The reaction MoCl5 → MoCl5* (in which the surface's Si-Si bond parts) on H-passivated Si(110) with a single H bonded to every outermost Si atom (1.25 nm² cell) was studied in r2SCAN+rVV10, where its length of the new Cl-Si bond in the product equals 2.16 Å.

Within r2SCAN+rVV10, the reaction F* + MoOCl4 → Cl* + MoOFCl3 on a-SiO2 with 4.1 F/nm² (1.45 nm² cell) (remark: one patch of a glass that a learned potential made; the slab has a lower form) is found to have a length of the new Cl-Si bond in the product of 2.02 Å.